* Nb3Ru4Ga intermetallic (space group R-3m): BLYP density of states N(E) averaged over approximately EF ± 0.4 eV 0.909 states/eV per atom
* Pd2Au5Ag2 intermetallic (space group C2/m), (100) facet, 8.5 Å film: DFT-PBEsol density of states N(E) averaged over approximately EF ± 0.2 eV 0.272 states/eV per atom
* WIrCo2 intermetallic (space group Ama2), manganese incorporated on the cobalt sublattice (next to 6 Co, 2 Ir and 4 W), 1 in 16: DFT-r2SCAN (remark: doubtful) net spin magnetisation per cell 16.02 μ_B
* scandium vanadium oxide ScVO3 (space group Pnma), (001) facet, 7.5 Å film: DFT-PBEsol highest spin magnetic moment among all atomic sites 1.552 μ_B